First-principles data

* a-InGaZnO (In:Ga:Zn = 3:1:2), O atom (bonded to 3 In and 1 Zn at 2.07 to 2.28 Å), sample 3, generated by quenching, no defect introduced: HSE06 on r²SCAN geometries (remark: such values missed their lab check; a learned potential made the glass) quadrupole coupling C_Q of ¹⁷O 4.23 MHz
* chlorinated monoclinic HfO2(-111), with 9.2 Cl per nm², reaction Hf(CH3CN)* + CH3CN(g) → Hf(CH3CN)2* at a top Hf atom (originally bonded to 4 O and 3 Cl), 1.31 nm² cell: rev-vdW-DF2//r²SCAN+rVV10 (remark: not checked against measurements; a state may be metastable; includes the strain of a crowded layer; may include a rearrangement of the surface) reaction energy of the ligand's uptake -0.54 eV